| Formula | Symmetry | Method | Result |
|---|---|---|---|
| Mn6CuGaN2 | Amm2 | r²SCAN | energy difference ΔE = E(AFM) − E(FM) with both states in the same structure -99.6 meV per magnetic atom; Δ(E_↑↓ − E_↑↑) per 1% increase in cell volume -4.19 meV per magnetic atom; ratio of local moment magnitudes in the ferromagnetic state to those in the antiferromagnetic state 0.97; relative volume difference between parallel and antiparallel spin alignments (parallel minus antiparallel) -3.46 % |
| Ge3Sb16Se30 | P3m1, #156 | r²SCAN+rVV10 | net spin moment 0.00 μB per atom |
| LuGa3O6 | Pna21, #33 | r²SCAN | E_form -2.52 eV per atom |
| Li4CaTeI4 | C2/m | HSE06 | calculated Eg 4.19 eV |
| Pt48B25N20 | P-4, #81 | r²SCAN | theoretical density 16.03 g/cm^3; E_hull (compound itself excluded from the hull) 174 meV atom⁻¹; energy of cohesion 6.10 eV per atom; electronic density of states at the Fermi level N(EF) 0.75 per eV per atom |
| L11 PtCu | R-3m | r²SCAN | centroid of the occupied copper d states -2.35 eV |
| YNiCoO4 | Pnma, #62 | r²SCAN+U | net spin moment 0.29 μB per atom |
| Sr2CrOsO6 | I4/m, #87 | r²SCAN+U | theoretical density 7.16 g/cm^3 |